Calculated properties

According to DFT (r2SCAN), Be3Co13Mn2Si2 (I4/mmm, #139) has a ρ of 7.67 g/cm^3, an energy of cohesion of 4.67 eV per atom and a N(EF) of 0.31 per eV per atom.
At the DFT (r2SCAN) level, NiMnAs (P4_2/mmc, #131) shows a ρ of 7.00 g/cm^3, an energy of cohesion of 3.83 eV per atom and a N(EF) of 0.474 per eV per atom.
At the DFT (r2SCAN) level, Ruddlesden-Popper ZrBa2O4 (I4/mmm, #139) shows a ρ of 6.02 g/cm^3, a decomposition energy (negative if stable) of -9 meV atom⁻¹ and an energy of cohesion of 6.40 eV per atom.
At the BEEF-vdW level, Cr2NdAsO (I4_1/amd, #141) shows a ρ of 6.58 g/cm^3.
According to r²SCAN+U, WCr3O6 (R-3, #148) has a ρ of 6.91 g/cm^3.
At the DFT (r2SCAN) level, MoBeK6O4F6 (R3m, #160) shows a ρ of 2.80 g/cm^3, a decomposition energy (negative if stable) of 32 meV atom⁻¹ and an energy of cohesion of 4.53 eV per atom.
According to DFT (r2SCAN), AlMnNi2 (Fm-3m, #225) has a ρ of 6.91 g/cm^3, a decomposition energy (negative if stable) of -14 meV atom⁻¹, an energy of cohesion of 4.53 eV per atom and a N(EF) of 0.77 per eV per atom.
At the DFT (r2SCAN) level, BaLa2ZnO5 (I4/mcm) shows a ρ of 6.74 g/cm^3, a decomposition energy (negative if stable) of -18 meV atom⁻¹ and an energy of cohesion of 5.91 eV per atom.
At the r²SCAN+U level, MnO (P4_2/mnm, #136) shows a ρ of 4.23 g/cm^3 and a decomposition energy (negative if stable) of 36 meV atom⁻¹. Measurements on MnO (Fm-3m) find a density of 5440 kg/m³ (293 K).
At the DFT (r2SCAN) level, Ba2TcO4 (I4/mmm) shows a ρ of 6.67 g/cm^3, a decomposition energy (negative if stable) of -25 meV atom⁻¹ and an energy of cohesion of 5.67 eV per atom.
According to DFT (r2SCAN), FeTi (Pm-3m, #221) has a ρ of 6.79 g/cm^3, a decomposition energy (negative if stable) of -49 meV atom⁻¹, an energy of cohesion of 4.90 eV per atom and a N(EF) of 0.19 per eV per atom. In experiments on it, the density is 6.5 g/cm³ (298 K, as-cast).
According to DFT (r2SCAN), MoCs3O3F3 (R3, #146) has a ρ of 4.62 g/cm^3, a decomposition energy (negative if stable) of -22 meV atom⁻¹ and an energy of cohesion of 4.55 eV per atom.